Calculated properties

| formula | symmetry | case | experimental value | functional | calculated band gap [eV] |
|---|---|---|---|---|---|
| YClBr<sub>2</sub> | C2/m | - | - | HSE06+D3(BJ) | 5.1 |
| MgPtIn(100) surface | I4mm | thickness t = 15.6 Å | - | r2SCAN+SOC | 0.0 |
| FeNi<sub>6</sub>(10-11) surface | R-3 | thickness t = 12.3 Å | - | DFT (PBEsol) | 0.0 |
| Ti<sub>3</sub>Ir<sub>2</sub>Pt | - | (101) film, t<sub>film</sub> ≈ 11 Å, surface ∥ parent {301}_tet, Ni replacing the outermost Ir | - | HSE06 hybrid DFT | 0.0 |
| TiTa2W2Mo4 | C2/m | - | - | vdW-DF3-opt2 | 0.0 |
| ErTiGe | P4/nmm | - | - | HISS | 0.0 |
| Hf3Te2 | I4/mmm | sheet, 3 layers | - | rVV10 | 0.0 |
| AlSCl | P3m1 | sheet, thickness of 3 layers | - | HSE06+D3 | 1.8 |
| Sr<sub>2</sub>Sc<sub>2</sub>O<sub>5</sub>(110) surface | C2/m | thickness t = 7.7 Å | - | HSE06 hybrid DFT | 3.9 |
| Ti5Sb3 | - | (101) film, about 7 Å thick, with Nb for the outermost Ti | - | HSE06 hybrid DFT | 0.0 |
| AgIn<sub>4</sub> | I4/m | - | - | LDA (VWN) | 0.0 |
| Ti<sub>4</sub>GaGeN<sub>2</sub>(11-20) surface | P-6m2 | thickness t = 7.5 Å | - | DFT (PBEsol) | 0.0 |
| Fr2TeCl6 | Fm-3m | - | - | MS2 | 2.9 |
| Ti3Ir2Zn3 | P-62m | (10-10) surface, 12.0 Å film | - | DFT (PBEsol) | 0.0 |
| BaBF5 | Pmn21 | (100) surface, 9.9 Å film | - | HSE06 hybrid DFT | 8.5 |
| Ru<sub>2</sub>RhNi<sub>2</sub>Al<sub>5</sub>(110) surface | P4mm | thickness t = 4.2 Å | - | HSE06 hybrid DFT | 0.0 |
| Zn5S2SeTe2 | R3m | (11-20) surface, 4.0 Å film | - | HSE06 hybrid DFT | 3.6 |
| LaAu2In2 | I4/mmm | - | - | DFT (PBEsol) | 0.0 |
| Na<sub>2</sub>CdSnS<sub>4</sub>(100) surface | I-4 | thickness t = 16.1 Å | - | sX-LDA | 2.4 |
| Co5InRhNi | Pm | - | - | HSE06 hybrid DFT | 0.0 |
| HfZr<sub>3</sub>InBi | Amm2 | - | - | DFT (PBEsol) | 0.0 |
| FeB-type titanium monoboride | - | - | band gap 0 eV (a metal, no gap) | HSE06 hybrid DFT | 0.0 |
| Ir<sub>2</sub>Rh(0001) surface | P-3m1 | thickness t = 19.8 Å | - | HSEsol | 0.0 |
| V2ZnN | P63/mmc | (10-10) surface, 7.4 Å film | - | HISS | 0.0 |